Mg6ZnBe5Si6O24 (P1) was studied in DFT-r2SCAN, where its calculated band gap equals 5.35 eV.

LiSrYH4F2 (I4mm) was studied in DFT-r2SCAN, where its electron effective mass for density of states calculations equals 2.11 m₀, its DOS effective mass md* for holes equals 1.32 m₀, its smallest splitting between the lowest and next conduction bands near the conduction band minimum equals 0.83 eV, its m*e along the lightest axis equals 0.59 m₀, its splitting between the spin-up and spin-down conduction band minima equals 0.00 eV and its CB to CB+1 separation ΔE at the CBM k-point equals 0.83 eV.

Within DFT-r2SCAN, CdSiP2 (cadmium silicon phosphide) (I-42d) is found to have a max. principal κL (300 K, BTE, r2SCAN) of 13.09 W/(m·K).

Pd5Au2O8 (P41212) was studied in DFT-PBEsol, where its incompressibility equals 133 GPa.

Within the Bethe-Salpeter equation for an X-ray absorption spectrum (on r2SCAN's bands), CuTaCOF6 (P213) (element: O) is found to have a BSE absorption cross-section at the first O K-edge peak of 7.23 Mb.

Within DFT-HSE06, ErNbRuOs (F-43m) (remark: 4f levels left out) is found to have a calculated band gap of 0.00 eV.

Rb2ZrAs2 (Ibam) was studied in DFT-r2SCAN, where its volume equals 37.2 Å³ per atom.

Within r2SCAN's bands fitted to HSE06's (with spin-orbit coupling), TlBiTeSe (R3m) (temperature: 300, bands: hse06, carriers: holes, doping: 19) is found to have a band-gap energy of the bands employed, from HSE06 with spin-orbit coupling (SOC) of 0.21 eV.

Within the bands' velocities (r2SCAN, with PBEsol's spin-orbit correction), Zr4P3Te2 (P-3m1) (spin-orbit: if heavy) is found to have a Drude plasma energy at the r2SCAN level, with any correction for the spin-orbit interaction of 3.43 eV.

Rb2BaSnTe4 (P21212) was studied in DFT-HSE06, where its calculated smallest direct gap equals 1.72 eV and its calculated electronic band gap Eg with SOC included equals 1.57 eV.

Sr3LaSi8 (P-4m2) (spin-orbit: if heavy) was studied in linear response in r2SCAN, where its electron-phonon interaction constant λ equals 0.41.

Tl3AsS4 (I-43m) was studied in r2SCAN+rVV10, where its calculated band gap equals 1.49 eV. As measured, Tl3AsS4 (Pnma) has a band gap of 1.8 eV.

Within DFT-r2SCAN, ZrNbCN (P4/nmm) is found to have a r2SCAN square-wire resistivity ρ (w = 8 nm, T = 300 K) of 33.2 μΩ cm.

Within DFT-r2SCAN, Ca2Bi2TiTa2O12 (P1) is found to have a modulus of rigidity (G) of 66 GPa and an elastic modulus of 162 GPa.

Within DFT-r2SCAN, Cs2Rb2Mg3Br4Cl6 (Cmce) is found to have a modulus of rigidity (G) of 9 GPa and an elastic modulus of 24 GPa.

Within DFT-r2SCAN, NiZn2 (Cmcm) is found to have a modulus of rigidity (G) of 55 GPa and an elastic modulus of 146 GPa.

Within DFT-r2SCAN, BaCa(O2)2 (P-1) is found to have a mass density of 4.43 g cm⁻³, an E_hull (compound itself excluded from the hull) of 72 meV atom⁻¹ and an E_coh of 4.63 eV atom⁻¹.

Within r2SCAN+rVV10, SrCu2SnGeTe4 (Cm) is found to have a mass density of 5.91 g cm⁻³, an E_hull (compound itself excluded from the hull) of 113 meV atom⁻¹ and an E_coh of 3.52 eV atom⁻¹.

Within phonons alone in r2SCAN, at 300 K, ScBe2C2 (P-3m1) (spin-orbit: if heavy) is found to have a phonon-limited electrical resistivity at 300 K (r2SCAN, including any spin-orbit correction) of 11.32 μΩ cm and a r2SCAN electron mean free path at 300 K, including any spin-orbit correction of 9.7 nm.

Within r2SCAN+rVV10, TlBi (P-6m2) is found to have a mass density of 10.92 g cm⁻³, an E_coh of 2.36 eV atom⁻¹ and a density of states at the Fermi energy of 0.638 per eV per atom.

Sc2TlC (R-3m) was studied in DFT-r2SCAN, where its volume equals 18.6 Å³ per atom.

Ti2FeRu (Fm-3m) (spin-orbit: if heavy) was studied in DFT-r2SCAN, where its ρ(300 K) for 8 nm × 8 nm wire (r2SCAN, SOC-corrected where applicable) equals 30.2 μΩ cm.

AgAlTe2 (silver aluminium telluride) (I-42d) (temperature: 300) was studied in DFT-PBEsol, where its lattice thermal conductivity κl parallel to c at T = 300 K from Boltzmann transport calculations with the PBEsol functional equals 2.01 W/(m·K).

A (100) slab of FeCoBe2 (I4/mmm) was studied in DFT-r2SCAN, where its surface formation energy equals 2.52 J m⁻².